Computed values

Formula	System	Method	Remark	Result
bare W(110) surface	reaction Mo(MeCp)(CO)2(NO) → O* + C8H7MoNO2* (Mo(MeCp)(CO)2(NO) = dicarbonyl(methylcyclopentadienyl)(nitrosyl)molybdenum) at a full inhibitor layer of aniline (bound by aniline → C6H6N* + ½ H2; 2.7 per nm²), less one molecule per cell,, 1.48 nm² cell, gas at 10 Pa	transition-state theory on rev-vdW-DF2//r2SCAN+rVV10	not checked against measurements; an upper limit; with estimated vibrations	log10(r_net / s⁻¹) per site at 150 °C, competing reactions neglected 4.2; log10(r_net / s⁻¹) per site at 250 °C, competing reactions neglected 4.2; log10(r_net / s⁻¹) per site at 350 °C, competing reactions neglected 4.1
OH-terminated amorphous SiO2 (4.1 OH nm⁻²)	reaction [C6H5O3P]H* + HfCl4 → [C6H5O3P]HfCl3* + HCl at a full inhibitor layer of phenylphosphonic acid (bound by PhPO3H2 + OH* → PC6H6O3* + H2O; 3.4 per nm²), less one molecule per cell,, 1.45 nm² cell, gas at 10 Pa	transition-state theory on optB88-vdW//r2SCAN+rVV10	not checked against measurements; from a constrained structure, not a true saddle; one patch of a glass that a learned potential made; the constraint may raise the top; the products lie above the transition state; the slab has a lower form; with estimated vibrations	log10(r_net / s⁻¹) per site at 150 °C, competing reactions neglected 4.2; log10(r_net / s⁻¹) per site at 250 °C, competing reactions neglected 4.1; log10(r_net / s⁻¹) per site at 350 °C, competing reactions neglected 4.1
bare Cu(111) surface	reaction AlHMe2 → AlMe2* + H* (AlHMe2 = hydridodimethylaluminium) at a full inhibitor layer of butanethiol (bound by BuSH → C4H9S* + ½ H2; 6.1 per nm²), less one molecule per cell,, 1.48 nm² cell, gas at 10 Pa	transition-state theory on r2SCAN+rVV10	not checked against measurements; with estimated vibrations	Arrhenius activation energy of the surface reaction starting from the adsorbed state at 250 °C 0.32 eV; log10 of the pre-exponential factor for the reaction from the adsorbed state in s⁻¹ at 250 °C 13.2; log10 of the surface reaction rate constant relative to the adsorbed state, k in s⁻¹, T = 250 °C 10.1; base-10 logarithm of the reverse rate coefficient in s⁻¹ at 250 °C 9.5; log10 of the probability of reaction per gas-surface collision at 250 °C 0.0
bare cubic TaN(100), distorted	pentakis(dimethylamido)tantalum adsorbed on a full inhibitor layer of acetic acid (bound by AcOH → C2H3O2* + ½ H2; 5.2 per nm²), less one molecule per cell,, 1.54 nm² cell	transition-state theory on optB88-vdW//r2SCAN+rVV10	not checked against measurements; its electronic state is in doubt; the ideal slab's distortion is peculiar to this cell; with estimated vibrations	activation energy of non-dissociative desorption at 250 °C (Arrhenius) 1.25 eV; 150 °C rate constant for desorption as the intact molecule, as log10(k/s⁻¹) 4.7; 250 °C rate constant for desorption as the intact molecule, as log10(k/s⁻¹) 7.6; 350 °C rate constant for desorption as the intact molecule, as log10(k/s⁻¹) 9.5
AlN(0001), with NH2 on three in four of the top Al atoms and NH3 on the rest, carrying the product of N-H* + RuCp2 → N-Ru(C5H5)* + CpH	H2 adsorbed, 1.00 nm² cell	transition-state theory on optB88-vdW//r2SCAN+rVV10	not checked against measurements; the polar slab has an unscreened field; the reference surface relaxed to a lower form	activation energy of non-dissociative desorption at 250 °C (Arrhenius) 0.01 eV; 150 °C rate constant for desorption as the intact molecule, as log10(k/s⁻¹) 12.5; 250 °C rate constant for desorption as the intact molecule, as log10(k/s⁻¹) 12.5; 350 °C rate constant for desorption as the intact molecule, as log10(k/s⁻¹) 12.5; 450 °C rate constant for desorption as the intact molecule, as log10(k/s⁻¹) 12.5
wurtzite-structure (B4) CoO(0001) with 5.7 bridging OH per nm², standing in for the native oxide of cobalt	tricarbonyl(trimethylenemethane)ruthenium adsorbed on a full inhibitor layer of butylphosphonic acid (bound by BuPO3H2 → PC4H10O3* + H*; 2.8 per nm²), less one molecule per cell,, 1.40 nm² cell	r2SCAN+rVV10	not checked against measurements	energy change on adsorption of the intact molecule (negative if bound) -0.97 eV
bare Co(0001) surface	reaction [C4H9S]* + CoCp(CO)2 → [C4H9S]Co(C5H5)(CO)* + CO (CoCp(CO)2 = dicarbonyl(cyclopentadienyl)cobalt) at a full inhibitor layer of butanethiol (bound by BuSH → C4H9S* + ½ H2; 6.1 per nm²), 1.47 nm² cell, gas at 10 Pa	transition-state theory on optB88-vdW//r2SCAN+rVV10	not checked against measurements; from a constrained structure, not a true saddle; with estimated vibrations	log10 of the surface reaction rate constant relative to the adsorbed state, k in s⁻¹, T = 250 °C -34.0
TiN(111), with a full layer of O in the places of the next N, and H on one O in three	reaction O-H* + Hf(MeCp)2Me2 → O-Hf(MeCp)Me2* + MeCpH (Hf(MeCp)2Me2 = dimethylbis(methylcyclopentadienyl)hafnium), 1.62 nm² cell, gas at 10 Pa	transition-state theory on optB88-vdW//r2SCAN+rVV10	r2SCAN+rVV10 missed its lab check on sticking probabilities; a higher saddle may lie on the way; an unconfirmed saddle; with estimated vibrations	log10(r_net / s⁻¹) per site at 150 °C, competing reactions neglected -5.1; log10(r_net / s⁻¹) per site at 250 °C, competing reactions neglected -4.4; log10(r_net / s⁻¹) per site at 350 °C, competing reactions neglected -3.9; log10(r_net / s⁻¹) per site at 450 °C, competing reactions neglected -3.5
amorphous MoO3, OH coverage 4.1 nm⁻² (native MoOx model)	H2O adsorbed on a full inhibitor layer of pyridine (bound by pyridine → C5H4N* + H*; 2.0 per nm²), 1.46 nm² cell, gas at 10 Pa	transition-state theory on rev-vdW-DF2//r2SCAN+rVV10	r2SCAN+rVV10 missed its lab check on layers' densities and losses; a structure isn't fully relaxed; its electronic state is in doubt; one patch of a glass that a learned potential made	log10 of the equilibrium fractional coverage of the molecular (non-dissociated) precursor state at 250 °C, ignoring its reactions -7.5
bare Ru(0001) surface	reaction HfCl4 → HfCl4* (between the inhibitors) at a full inhibitor layer of butyltrihydroxysilane (bound by Si(nBu)(OH)3 → SiC4H11O3* + ½ H2; 5.1 per nm²), less one molecule per cell,, 1.57 nm² cell	optB88-vdW//r2SCAN+rVV10	not checked against measurements; the reference layer relaxed to a lower form	energy of the adsorbed products relative to the separated reactants -1.72 eV
Si-OH/Ge-H-terminated Si0.5Ge0.5(100), every dimer having OH on its Si and H on its Ge, on alternate sides of the row	reaction O-[C3H9Si]* + HfCl4 → O-HfCl3* + [C3H9Si]Cl at a full inhibitor layer of (dimethylamino)trimethylsilane (bound by SiMe3(NMe2) + H* → SiC3H9* + C2H7N; 3.3 per nm²), less one molecule per cell,, 1.22 nm² cell	optB88-vdW//r2SCAN+rVV10	not checked against measurements; one random arrangement of the alloy	transition-state level, with the zero of energy at the separated reactants 1.07 eV; ΔE‡ (from the adsorbed state) 2.22 eV; energy of the adsorbed products relative to the separated reactants 0.10 eV; overall reaction energy, separated reactants to separated products -0.02 eV
native tungsten oxide, modeled as amorphous WO3 with 4.1 OH groups per nm², relative to amorphous SiO2 with 4.1 OH groups per nm²	initial uptake of (2,4-dimethylpentadienyl)(ethylcyclopentadienyl)ruthenium with no inhibitor, precursor at 10 Pa	transition-state theory on HSE06-D3(BJ)//r2SCAN+rVV10 (no better than guessing on published processes)	r2SCAN+rVV10 missed its lab check on sticking probabilities; first steps on ideal surfaces, not a film's selectivity; one patch of a glass that a learned potential made; the limits are for a further step that takes 1 s or no time; the slab has a lower form; this approach missed its lab check on selectivity; uptake on SiO2 is rough	lower limit of log10 of the uptake rate on oxidised W over that on SiO2 at 150 °C -0.1; upper end of the estimated range of log10 of the oxidized W to SiO2 uptake rate ratio at 150 °C 7.9
a-WO3 surface (4.1 OH nm⁻²) representing the native oxide of tungsten	reaction O-[C6H11]* + HfCl4 → O-HfCl3* + [C6H11]Cl at a full inhibitor layer of 3-hexyne (bound by hexyne + H* → C6H11*; 2.7 per nm²), 1.46 nm² cell, gas at 10 Pa	transition-state theory on optB88-vdW//r2SCAN+rVV10	not checked against measurements; from a constrained structure, not a true saddle; one patch of a glass that a learned potential made; with estimated vibrations	log10 of the surface reaction rate constant relative to the adsorbed state, k in s⁻¹, T = 250 °C -4.4
Ru(0001) surface covered by disordered RuO2 with 3.8 OH/nm² (Ru native-oxide model)	reaction MoCl5 → MoCl4* + Cl* at a full inhibitor layer of acetylacetone (enol) (bound by Hacac + OH* → C5H7O2* + H2O; 2.5 per nm²), less one molecule per cell,, 1.57 nm² cell, gas at 10 Pa	transition-state theory on optB88-vdW//r2SCAN+rVV10	not checked against measurements; its electronic state is in doubt; one patch of a glass that a learned potential made; with estimated vibrations	Arrhenius activation energy of the surface reaction starting from the adsorbed state at 400 °C 0.81 eV; log10 of the surface reaction rate constant relative to the adsorbed state, k in s⁻¹, T = 400 °C 7.1; base-10 logarithm of the per-site forward rate in s⁻¹ at 400 °C, assuming no reverse reaction 4.1
amorphous HfO2 with 6.7 OH per nm²	reaction O-[C3H9Si]* + InCp → O-In* + [C3H9Si]C5H5 (InCp = (cyclopentadienyl)indium) at a full inhibitor layer of (dimethylamino)trimethylsilane (bound by SiMe3(NMe2) + H* → SiC3H9* + C2H7N; 2.5 per nm²), less one molecule per cell,, 1.19 nm² cell, gas at 10 Pa	transition-state theory on rev-vdW-DF2//r2SCAN+rVV10	not checked against measurements; one patch of a glass that a learned potential made; with estimated vibrations	log10 of the surface reaction rate constant relative to the adsorbed state, k in s⁻¹, T = 250 °C -11.2
(0001)-oriented 4H-SiC whose topmost Si atoms each carry one OH	reaction O-H* + HfCp(NMe2)3 → O-Hf(C5H5)(NMe2)2* + HNMe2 (HfCp(NMe2)3 = (cyclopentadienyl)tris(dimethylamido)hafnium), 0.98 nm² cell, gas at 10 Pa	transition-state theory on optB88-vdW//r2SCAN+rVV10	r2SCAN+rVV10 missed its lab check on sticking probabilities; a higher saddle may lie on the way; on the hexagonally stacked one of this polytype's two terraces	log10(r_net / s⁻¹) per site at 150 °C, competing reactions neglected 4.1; log10(r_net / s⁻¹) per site at 250 °C, competing reactions neglected 3.2; log10(r_net / s⁻¹) per site at 350 °C, competing reactions neglected 2.2; log10(r_net / s⁻¹) per site at 450 °C, competing reactions neglected 1.4
bare Ir(111) surface	MoO2Cl2 adsorbed on a full inhibitor layer of (dimethylamino)trimethylsilane (bound by SiMe3(NMe2) → SiC5H14N* + ½ H2; 1.9 per nm²), 1.59 nm² cell, gas at 10 Pa	transition-state theory on rev-vdW-DF2//r2SCAN+rVV10	not checked against measurements; with estimated vibrations	log10 of the equilibrium fractional coverage of the molecular (non-dissociated) precursor state at 400 °C, ignoring its reactions -9.9
bare Pt(111) surface	reaction C5H7O2* + H2 → Hacac + H* at a full inhibitor layer of acetylacetone (enol) (bound by Hacac → C5H7O2* + ½ H2; 2.4 per nm²), 1.67 nm² cell	r2SCAN+rVV10	this method missed its lab check on layers' densities and losses	energy of the adsorbed products relative to the separated reactants -0.49 eV; overall reaction energy, separated reactants to separated products 0.66 eV; energy cost of desorbing the volatile by-product 1.15 eV
bare Mo(110)	reaction Ta(NtBu)(NMe2)3 → C10H26N4Ta* + H* (by C-H scission; Ta(NtBu)(NMe2)3 = (tert-butylimido)tris(dimethylamido)tantalum) at a full inhibitor layer of butanethiol (bound by BuSH → C4H9S* + ½ H2; 5.9 per nm²), less one molecule per cell,, 1.54 nm² cell, gas at 10 Pa	transition-state theory on optB88-vdW//r2SCAN+rVV10	not checked against measurements; from a constrained structure, not a true saddle; its electronic state is in doubt; the final products' energy is unknown; with estimated vibrations	log10(r_net / s⁻¹) per site at 150 °C, competing reactions neglected -39.4; log10(r_net / s⁻¹) per site at 250 °C, competing reactions neglected -33.0; log10(r_net / s⁻¹) per site at 350 °C, competing reactions neglected -28.7
OH-terminated amorphous Al2O3 (7.2 OH nm⁻²)	reaction MoF6 → MoF5* + F* at a full inhibitor layer of (dimethylamino)trimethylsilane (bound by SiMe3(NMe2) + H* → SiC3H9* + C2H7N; 2.7 per nm²), 1.11 nm² cell	HSE06-D3(BJ)//r2SCAN+rVV10	not checked against measurements; one patch of a glass that a learned potential made; the slab has a lower form	change in transition-state energy on inhibition, inhibited minus uninhibited, most favourable site on each surface 2.81 eV
OH-terminated amorphous Ta2O5 (4.7 OH nm⁻²)	reaction MoCl5 → MoCl4* + Cl* at a full inhibitor layer of trimethoxy(propyl)silane (bound by Si(nPr)(OMe)3 + H* → SiC5H13O2* + CH4O; 1.6 per nm²), less one molecule per cell,, 1.27 nm² cell, gas at 10 Pa	transition-state theory on HSE06-D3(BJ)//r2SCAN+rVV10	not checked against measurements; from a constrained structure, not a true saddle; in the adsorbed product the ligand only bridges to the surface; no saddle was found; one patch of a glass that a learned potential made; the product can fall back, so it assumes a further step that takes 1 s; the slab has a lower form; with estimated vibrations	log10(r_net / s⁻¹) per site at 250 °C, competing reactions neglected -1.4; log10(r_net / s⁻¹) per site at 400 °C, competing reactions neglected -3.1; log10(r_net / s⁻¹) per site at 550 °C, competing reactions neglected -5.0
amorphous Si3N4 with 4.3 NH2 and 4.3 NH per nm², carrying the product of Mo(MeCp)(CO)2(NO) → Mo(MeCp)(CO)(NO)* + CO	H2 adsorbed, 1.16 nm² cell	rev-vdW-DF2//r2SCAN+rVV10	not checked against measurements; one patch of a glass that a learned potential made; the reference surface relaxed to a lower form; the slab has a lower form	energy change on adsorption of the intact molecule (negative if bound) -0.09 eV
bare Mo(110) versus aminated monoclinic HfO2(001), with 3.8 bridging NH2 and 3.8 bridging OH per nm²	initial uptake of MoOCl4 with no inhibitor, precursor at 10 Pa	transition-state theory on optB88-vdW//r2SCAN+rVV10 (no better than guessing on published processes)	r2SCAN+rVV10 missed its lab check on sticking probabilities; first steps on ideal surfaces, not a film's selectivity; the slab has a lower form; this approach missed its lab check on selectivity; uptake on Mo(110) may be too high; uptake on nitrided HfO2 is rough	log10 of the uptake rate on Mo(110) over that on nitrided HfO2 (250 °C) 0.0; log10 of the uptake rate on Mo(110) over that on nitrided HfO2 (400 °C) 0.2; log10 of the uptake rate on Mo(110) over that on nitrided HfO2 (550 °C) 0.4
hydroxylated hexagonal La2O3(0001) slab with a surface OH concentration of 10.0 nm⁻²	MoCl5 adsorbed, 1.20 nm² cell	rev-vdW-DF2//r2SCAN+rVV10	not checked against measurements; includes a rearrangement of the surface; the slab has a lower form; the surface has many forms, and lower ones may exist	energy change on adsorption of the intact molecule (negative if bound) -3.99 eV